Computed values

HISS predicts that a 2D sheet of RhGaSe3 has a CBM depth below vacuum of 4.42 eV. MACE-MPA-0 (machine-learned potential) predicts that TaNbCo4Ga2 [P4/mmm] has a mixing energy relative to TaCo2Ga and NbCo2Ga in the Fm-3m structure of -1.160 meV atom⁻¹. HSE06 gives the (11-20) surface of V4InC2As [P-6m2] (6.0 Å film) an average DOS within approximately ±0.2 eV of the Fermi level of 0.556 states/eV per atom. HISS gives the (010) face of TaPd2 [Immm] (3.8 Å slab) a computed E_gap of 0.00 eV.